Calculations on an extra Ni atom in amorphous Ta2O5 (charge +3, Fermi level at mid-gap, mean over cells' lowest sites) with r2SCAN+rVV10 on r2SCAN geometries (remark: not checked against measurements; a learned potential made the glass) yield an incorporation energy with respect to bulk Ni of 0.56 eV and a solution energy relative to an isolated Ni atom of -4.29 eV.